Computed values

Task: estimate the HSE06 result for a C atom (bonded to 1 H at 1.09 Å and 3 C at 1.64 Å; 0.9 Å into the 4H-SiC from the interface at the Si face (0001) of 4H-SiC) in a stack of polar-face SiO2/4H-SiC interface model 4 (remark: one small model of the interface).
Answer: ground-state C partial charge from intrinsic atomic orbitals -0.10 e